First-principles data

PBEsol ΔSCF on r2SCAN+rVV10 geometries gives a C atom (bonded to H, O and 2 C) of intact adsorbed iPrOH on hydroxylated m-HfO2(-111) termination (per nm²: 2.3 terminal OH, 2.3 μ-OH, 2.3 H2O) (adsorbed at an areal density of 0.76/nm²) (remark: not checked against measurements) a core-level C 1s binding-energy shift relative to C bonded to H, O and 2 C in gaseous iPrOH of -0.46 eV. PBEsol ΔSCF on r2SCAN+rVV10 geometries predicts that a C atom (in C6H21HfN3O4Ta; bonded to 3 H and N; one of 6 alike) of the adsorbed product of the step Ta-O-H* + Hf(NMe2)4 → Ta-O-Hf(NMe2)3* + HNMe2 (earlier: TaCl5 binds at O-H and loses Cl as HCl, then H2O replaces the grafted group's Cl with OH, releasing HCl (four times)) on α-cristobalite SiO2(101) with 4.9 single silanols per nm² (coverage 0.61 per nm²) (remark: not checked against measurements; the product may have lower forms) has a C 1s core-level shift (CLS) vs. C bonded to 3 H and N in gas-phase TDMAH, averaged over 8 such atoms of -0.37 eV.